Sc4TeSe3Cl4 (Fmm2) | HSE06+D3 | energy relative to the composition-weighted average of ScSeCl and ScTeCl in their Pmmn forms 11.69 meV per atom